H abstraction from N2H4* by Me-amd* yielding NH2NH* and HMe-amd* on the (10-11) surface of ruthenium, HMe-amd: N,N'-dimethylacetamidine, Me-amd: N,N'-dimethylacetamidinate by RPBE//rev-vdW-DF2 -> activation barrier with respect to the separately adsorbed reactants 0.84 eV